compound, symmetry, system, method, remark, result
"chlorinated monoclinic HfO2(-111), with 2.3 terminal Cl and 6.9 bridging Cl per nm²", -, "one impact of a neutral 25 eV Ar atom, incident along the normal, on a line that passes 0.48 Å from Cl 1.1 Å above the top and 1.72 Å from Hf 0.6 Å below the top, slab at 0 K, depths below the host's highest atom, negative above it", r²SCAN molecular dynamics, "one trajectory, not a mean", kinetic energy of the projectile (at 50 fs) 1.32 eV; kinetic energy of the projectile (at 92.8 fs) 0.05 eV; kinetic energy of the projectile (at 175.4 fs) 0.32 eV; kinetic energy of the projectile (at 250.4 fs) 0.77 eV; kinetic energy of the projectile (at 303.7 fs) 1.54 eV; kinetic energy of the projectile (at 348.7 fs) 1.72 eV
alpha-quartz silicon dioxide, "P3221, No. 154", "Sn–F complex (Sn_Si–F_O), charge 0, spin 1/2, about C1 symmetry, nucleus: Si with 4 O at 1.59 to 1.62 Å, 3.31 Å from the atom with the most spin", HSE06, the isotropic part lacks core polarization, isotropic ²⁹Si hyperfine coupling a -6.55 MHz; axial ²⁹Si hyperfine coupling b (A∥ = a + 2b) -1.37 MHz
gaseous Mo(EtCp)2H, -, name: bis(ethylcyclopentadienyl)hydridomolybdenum, r²SCAN-D4//ωB97X-D3(BJ), not checked against measurements; a ground state's spin is unsure, adiabatic ionization energy 5.78 eV
"CH3NH* dissociation into CH2NH* + H* on ScSi(010) (Sc/Si termination, c < a < b setting)", -, -, rev-vdW-DF2, this method missed its lab check, activation barrier from the adsorbed reactant 1.25 eV
the gas-phase dissociative electron attachment e⁻ + TiOI2 → TiOI⁻ + I, -, -, CCSD(T)//ωB97X-D3(BJ), not checked against measurements; some of this molecule's thresholds have a large triples correction, thermochemical threshold energy at 0 K 1.54 eV
gas-phase ion-pair formation e⁻ + Mo(OEt) → Mo⁺ + OEt⁻ + e⁻, -, -, CCSD(T)//ωB97X-D3(BJ), not checked against measurements, thermochemical threshold energy at 0 K 8.50 eV
"Ge(111), with one H on each top Ge atom", -, "etch step (*Ge)GeF3 + HF(g) → *GeH + GeF4(g) (HF breaking the last Ge-Ge back bond; once the site has reacted with 2 HF), 1.25 nm² cell", HSE06-D3(BJ)//r²SCAN+rVV10, r2SCAN+rVV10 missed its lab check on barriers; a barrierless path may exist; other bonds change too, activation barrier (from the adsorbed state) 2.25 eV; transition-state energy (relative to the separated reactants) 1.90 eV
OH adsorbed on a bare TiN(100) slab, -, "non-dissociative adsorption, θ = 0.86 nm⁻²", rev-vdW-DF2, -, shortest bond from adsorbate O to surface Ti 1.87 Å